Computed values

orthorhombic ordered Mg0.5Hg0.5S (space group Pmc21), (110) face, 10.6-Å-thick slab by DFT-PBEsol -> surface energy per unit area 0.38 J m-2
orthorhombic MoCoGe (space group Pnma), (001) face, 10.4-Å-thick slab by hybrid DFT (HSE06) -> WF 4.44 eV
monoclinic Zr2RhAu6 (space group C2/m) by DFT (r2SCAN) -> a-axis lattice constant 13.21 angstrom, lattice parameter b 3.829 angstrom, c-axis lattice parameter 6.884 angstrom, calculated density 15.20 g/cm3, avg. NN distance r_NN 2.798 angstrom, lattice parameter β (conventional cell) 113.0 deg
Cd3Zn3S4Se2 (space group Cm) by BEEF-vdW -> formation energy -0.73 eV per atom
rhombohedral NiAg2Al5 (space group R3m), (11-20) face, 4.3-Å-thick slab by hybrid DFT (HSE06) (remark: doubtful: it includes the strain energy of another functional's geometry) -> surface energy per unit area 0.97 J m-2
tetragonal YCo4Sn6 (space group I-42m) by DFT-PBEsol (remark: without LO-TO splitting) -> top zone-centre optical mode 273 1/cm
AlB5N6 (space group C2) by TASK -> calculated band gap E_g 4.77 eV
monoclinic InGa2AlN2P2 (space group Pm) by PET-OMAD-S (machine-learned potential) -> excess enthalpy over a mechanical mixture of R3m Ga3AlN2P2 and R3m In3AlN2P2 -32.44 meV atom⁻¹